Calculations on Mn_i in diamond cubic Si in Fd-3m (charge 0, spin 3/2, about C3v symmetry, nucleus: Si with 4 Si at 2.36 to 2.42 Å and 1 Mn at 2.70 Å, 2.7 Å from the atom with the most spin, mean of 3 alike) with DD-PBE0 on HSE06 geometries (remark: the isotropic part lacks core polarization) yield an isotropic hyperfine constant a(²⁹Si) of -2.57 MHz and a ²⁹Si anisotropic hyperfine parameter b (with A∥ = a + 2b) of -1.71 MHz.
With HSE06, we obtain for Ti_i in β-N4Si3 (charge +1, spin 3/2, about S6 symmetry, nucleus: Si with 4 N at 1.73 to 1.74 Å, 4.53 Å from the atom with the most spin, mean of 6 alike) (remark: the isotropic part lacks core polarization) an isotropic hyperfine constant a(²⁹Si) of -0.65 MHz and a ²⁹Si anisotropic hyperfine parameter b (with A∥ = a + 2b) of 0.13 MHz.
With r²SCAN on HSE06 geometries, we obtain for P_O in alpha-quartz O2Si (charge 0, spin 1/2, about C1 symmetry, nucleus: Si with 3 O at 1.61 to 1.62 Å and 1 P at 2.17 Å, 2.17 Å from the atom with the most spin, mean of 2 alike) (remark: the isotropic part lacks core polarization) an isotropic hyperfine constant a(²⁹Si) of 31.2 MHz and a ²⁹Si anisotropic hyperfine parameter b (with A∥ = a + 2b) of -1.07 MHz.
With PBEsol on HSE06 geometries, we obtain for V_O in O4SiZr in I41/amd (charge -1, spin 1/2, about Cs symmetry, nucleus: Si with 3 O at 1.68 to 1.69 Å, 3.25 Å from the atom with the most spin) (remark: the isotropic part lacks core polarization) an isotropic hyperfine constant a(²⁹Si) of 39.8 MHz and a ²⁹Si anisotropic hyperfine parameter b (with A∥ = a + 2b) of -3.71 MHz.
Calculations on a nearest-neighbor Al_Si–O_i pair in 4H-CSi (4H polytype, charge 0, spin 1/2, on the quasi-cubic site of Si, about Cs symmetry, nucleus: Si with 1 O at 1.67 Å and 3 C at 1.83 to 1.85 Å, 2.63 Å from the atom with the most spin) with PBEsol on HSE06 geometries (remark: the isotropic part lacks core polarization) yield an isotropic hyperfine constant a(²⁹Si) of -49.8 MHz and a ²⁹Si anisotropic hyperfine parameter b (with A∥ = a + 2b) of -3.59 MHz.
Calculations on a nearest-neighbor C_Si–V_Si pair in zincblende Si0.5Ge0.5 in F-43m (an ordered alloy, charge +1, spin 1/2, about Cs symmetry, nucleus: Si with 4 Ge at 2.40 to 2.42 Å, 6.33 Å from the atom with the most spin) with PBEsol on HSE06 geometries (remark: sensitive to the k-mesh; the isotropic part lacks core polarization) yield an isotropic hyperfine constant a(²⁹Si) of -5.04 MHz and a ²⁹Si anisotropic hyperfine parameter b (with A∥ = a + 2b) of -3.78 MHz.
Calculations on a nearest-neighbor C_N–C_N pair in sinoite (N2OSi2) (charge +1, spin 1/2, about C1 symmetry, nucleus: Si with 1 O at 1.59 Å, 1 N at 1.70 Å and 2 C at 1.82 to 1.84 Å, 1.82 Å from the atom with the most spin) with r²SCAN on HSE06 geometries (remark: this charge is never the stable one; the isotropic part lacks core polarization) yield an isotropic hyperfine constant a(²⁹Si) of 16.1 MHz and a ²⁹Si anisotropic hyperfine parameter b (with A∥ = a + 2b) of -1.57 MHz.